Within DFT (PBEsol), L12 CrPt₃ in Pm3̄m is found to have an enthalpy of formation of -0.24 eV atom⁻¹. Within MACE-MPA-0 (machine-learned potential), CuSbTe₂ in R3̄m is found to have an enthalpy of formation of 0.08 eV atom⁻¹. Ta₂NiRh in P2/m ((2+2) SL) was studied in DFT-LDA (remark: doubtful: it includes the strain energy of another functional's geometry), where its enthalpy of formation equals -0.29 eV atom⁻¹. TlRbLi₂Te₂ in P4mm was studied in DFT (PBEsol), where its enthalpy of formation equals -0.84 eV atom⁻¹.